Calculated properties

PBEsol on HSE06 geometries predicts that O at an interstitial site (O$_\text{i}$) in 4H-carborundum (P6$_{3}$mc) (4H polytype, charge +1, spin 1/2, about Cs symmetry, nucleus: C with 4 Si at 1.87 to 1.90 Å, 3.01 Å from the atom with the most spin, mean of 2 alike) has an isotropic ¹³C hyperfine coupling a of 16.1 MHz, an axial ¹³C hyperfine coupling b (A∥ = a + 2b) of 3.03 MHz and a net spin on the atom (in its Voronoi cell) of 0.027 electrons.